Zn7P10 (space group Fdd2) | r2SCAN meta-GGA | root-mean-square displacement of zinc atoms along a at 298 K: 0.108 angstrom | root-mean-square displacement of zinc atoms along b at 298 K: 0.115 angstrom | u_rms of Zn along c at 298 K: 0.119 angstrom | root-mean-square displacement of phosphorus atoms along a at 298 K: 0.084 angstrom | root-mean-square displacement of phosphorus atoms along b at 298 K: 0.081 angstrom | u_rms of P along c at 298 K: 0.086 angstrom
LaMg2Ni (space group Cmcm) | r2SCAN meta-GGA | root-mean-square displacement of nickel atoms along a at 298 K: 0.124 angstrom | root-mean-square displacement of nickel atoms along b at 298 K: 0.136 angstrom | u_rms of Ni along c at 298 K: 0.109 angstrom
Ca5TaN5 (space group Pbcm) | r2SCAN meta-GGA | root-mean-square displacement of calcium atoms along a at 298 K: 0.082 angstrom | root-mean-square displacement of calcium atoms along b at 298 K: 0.083 angstrom | u_rms of Ca along c at 298 K: 0.081 angstrom | root-mean-square displacement of tantalum atoms along a at 298 K: 0.063 angstrom | root-mean-square displacement of tantalum atoms along b at 298 K: 0.060 angstrom | u_rms of Ta along c at 298 K: 0.060 angstrom
CoGaAlO4 (space group P4122) | r2SCAN+U | u_rms of Co along c at 298 K: 0.065 angstrom | rms thermal displacement of Co atoms normal to the c axis at 298 K: 0.065 angstrom | u_rms of Ga along c at 298 K: 0.061 angstrom | rms thermal displacement of Ga atoms normal to the c axis at 298 K: 0.060 angstrom | u_rms of Al along c at 298 K: 0.060 angstrom | rms thermal displacement of Al atoms normal to the c axis at 298 K: 0.060 angstrom
NaEr(PO4)F (space group C2/m) | r2SCAN meta-GGA | root-mean-square displacement of fluorine atoms along a at 298 K: 0.077 angstrom | root-mean-square displacement of fluorine atoms along b at 298 K: 0.129 angstrom | u_rms of F along c at 298 K: 0.086 angstrom
LaYS3 (space group Pnma) | r2SCAN meta-GGA | root-mean-square displacement of sulfur atoms along a at 298 K: 0.091 angstrom | root-mean-square displacement of sulfur atoms along b at 298 K: 0.084 angstrom | u_rms of S along c at 298 K: 0.089 angstrom
SrCaMgAsP (space group Cmc2_1) | r2SCAN+rVV10 | root-mean-square displacement of phosphorus atoms along a at 298 K: 0.086 angstrom | root-mean-square displacement of phosphorus atoms along b at 298 K: 0.090 angstrom | u_rms of P along c at 298 K: 0.086 angstrom
MgO (space group P6_3mc) | r2SCAN meta-GGA | u_rms of Mg along c at 298 K: 0.076 angstrom | rms thermal displacement of Mg atoms normal to the c axis at 298 K: 0.074 angstrom | u_rms of O along c at 298 K: 0.077 angstrom | rms thermal displacement of O atoms normal to the c axis at 298 K: 0.076 angstrom